DFT results

Q: What does PBE+U give for CaCuCrF$_{6}$ (space group P-31c, no. 163)?
A: The formation energy from the elements is -3.01 eV/atom.

Q: What does r2SCAN give for CuScF4 (space group R-3m) (remark: doubtful: it includes the strain energy of another functional's geometry)?
A: The formation energy from the elements is -3.09 eV/atom.